Computed values

Q: What does DFT (PBEsol) give for TiVO4 (Pmc21)?
A: The density of states within about 0.4 eV of the Fermi level is 0.424 states/eV per atom, the spin polarisation near the Fermi level is 77.01 %, the shear modulus (Hill average) is 53.45 GPa, the Young's modulus (Hill average) is 132.3 GPa, the largest spin moment on one atom is 0.766 μB and the Poisson's ratio (Hill average) is 0.237.

Q: What does DFT (PBEsol) give for BeCu2PbSe4 (Ama2)?
A: The density of states within about 0.4 eV of the Fermi level is 0.407 states/eV per atom.

Q: What does EV93 give for UIrSi (Pnma) (+1.5% biaxial strain in the (001) plane, other dimensions held)?
A: The density of states within about 0.4 eV of the Fermi level is 1.506 states/eV per atom, the spin polarisation near the Fermi level is 50.27 % and the largest spin moment on one atom is 1.511 μB.

Task: estimate the DFT (PBEsol) result for RhMnNi2Se8 (C2/m) (at 4 GPa) (remark: not the ground state).
Answer: density of states within about 0.4 eV of the Fermi level 0.442 states/eV per atom, spin polarisation near the Fermi level -5.78 % and largest spin moment on one atom 3.186 μB

Task: estimate the AM05 result for NbWRu2Ni4Si10 (C2).
Answer: density of states within about 0.4 eV of the Fermi level 0.295 states/eV per atom

Task: estimate the DFT (PBEsol) result for trigonal ordered Mo1.5W0.5TiC3 (P-3m1).
Answer: density of states within about 0.4 eV of the Fermi level 0.449 states/eV per atom, shear modulus (Hill average) 173.9 GPa, Young's modulus (Hill average) 444.4 GPa, elastic constant C11 558.4 GPa, elastic constant C12 174.4 GPa and elastic constant C13 257.8 GPa

Task: estimate the MS0 result for NbSeS (P-3m1) (P-3m1 order with 38% unlike pairs).
Answer: density of states within about 0.4 eV of the Fermi level 0.524 states/eV per atom

Q: What does DFT-LDA give for MoC (P63/mmc)?
A: The density of states within about 0.4 eV of the Fermi level is 0.360 states/eV per atom.

Task: estimate the r²SCAN+rVV10 result for monoclinic Sn8Au2Ni3Co (Pm).
Answer: density of states within about 0.4 eV of the Fermi level 0.352 states/eV per atom

Task: estimate the HSE06+D3(BJ) result for TaNbS4 (P-3m1) (-2% biaxial strain in the (0001) plane).
Answer: density of states within about 0.4 eV of the Fermi level 0.534 states/eV per atom, energy relative to the unstrained cell 13.62 meV/atom and mean in-plane stress, positive in tension -6.260 GPa

Task: estimate the MGGAC result for trigonal NbTa2Ge3C6 (P3m1).
Answer: density of states within about 0.4 eV of the Fermi level 0.293 states/eV per atom

Q: What does rVV10 give for triclinic C4N5S3 (P-1) (+1% equibiaxial strain in (100))?
A: The density of states within about 0.4 eV of the Fermi level is 0.183 states/eV per atom, the energy relative to the unstrained cell is 0.235 meV/atom and the mean in-plane stress, positive in tension is 0.342 GPa.